{"compound": "K4PdAu5", "space_group": "C2/m", "method": "r2SCAN", "ratio of the two largest principal plasma energies (smaller/larger)": 0.48, "flat-surface solar absorptance [%]": 52, "CIELAB a* − b*": -7.0}
{"compound": "zeta-phase Ta4C3", "method": "PBEsol", "mean atomic volume [Å³ per atom]": 12}